Computed values

the reaction H2* → 2 H* on Al-terminated Al3Ta(110) precovered with 21.5 H per nm² (1.4 nm² cell) was studied in optB88-vdW//rev-vdW-DF2 (remark: the same calculation in rev-vdW-DF2 missed its lab check on clean surfaces' barriers; the barrier may be too high, as the path starts above the reactants' lowest state; the layer rearranges into a higher form than its reference, and a lower one may exist; the layer is metastable), where its activation barrier from the adsorbed reactant equals 1.39 eV, its energy of the transition state relative to the gas-phase reactant equals 1.28 eV and its energy of the transition state less that on the clean surface, both relative to the gas equals 0.32 eV.